Computed values

Within MACE-MPA-0 (machine-learned potential), Cu4HgO5 [I4/m] is found to have a C11 of 107.4 GPa, a C12 of 109.8 GPa, a C13 of 124.4 GPa, a C33 of 200.2 GPa and a C44 of 34.40 GPa.